Task: estimate the EAM (force field) result for Ta₂PtAl₅ (P4/mmm) (remark: doubtful: it relaxed to a cell whose proportions differ from the given one's by over 8%).
Answer: elastic constant C11 159.9 GPa, elastic constant C12 183.0 GPa, elastic constant C13 101.7 GPa, elastic constant C33 139.2 GPa and elastic constant C44 35.54 GPa

Task: estimate the PBEsol result for TiTaC (P3m1) (remark: doubtful: the cell is unstable against strain in DFT).
Answer: elastic constant C11 424.5 GPa, elastic constant C12 103.8 GPa, elastic constant C13 91.94 GPa, elastic constant C33 390.9 GPa and elastic constant C44 -64.51 GPa

Q: What does PET-OMat-S (machine-learned potential) give for TiCoIr₂ (P4mm) (remark: doubtful: the cell is unstable against strain in DFT)?
A: The elastic constant C11 is 112.2 GPa, the elastic constant C12 is 330.7 GPa, the elastic constant C13 is 172.9 GPa, the elastic constant C33 is 291.3 GPa and the elastic constant C44 is 78.61 GPa.

Q: What does PBEsol give for In2BAs2Sb (I-4m2) (remark: doubtful: the cell is unstable against strain in DFT)?
A: The elastic constant C11 is 58.16 GPa, the elastic constant C12 is 74.80 GPa, the elastic constant C13 is 50.90 GPa, the elastic constant C33 is 96.64 GPa and the elastic constant C44 is 26.60 GPa.

Task: estimate the PET-OMat-S (machine-learned potential) result for SrSnGe (P-6m2).
Answer: elastic constant C11 44.09 GPa, elastic constant C12 68.83 GPa, elastic constant C13 18.04 GPa, elastic constant C33 42.93 GPa and elastic constant C44 15.46 GPa

Q: What does PBEsol give for LaAu₂B₂ (I4/mmm) (remark: doubtful: the cell is unstable against strain in DFT)?
A: The elastic constant C11 is 87.31 GPa, the elastic constant C12 is 222.3 GPa, the elastic constant C13 is 118.0 GPa, the elastic constant C33 is 219.7 GPa and the elastic constant C44 is 60.85 GPa.

Q: What does PBEsol give for PbZnS2 (P-4m2) (remark: doubtful: the cell is unstable against strain in DFT)?
A: The elastic constant C11 is 70.38 GPa, the elastic constant C12 is 30.93 GPa, the elastic constant C13 is 50.60 GPa, the elastic constant C33 is 87.58 GPa and the elastic constant C44 is -35.63 GPa.

Q: What does LDA give for NbAu₇ (Im-3m)?
A: The elastic constant C11 is 188.7 GPa, the elastic constant C12 is 198.4 GPa and the elastic constant C44 is 43.47 GPa.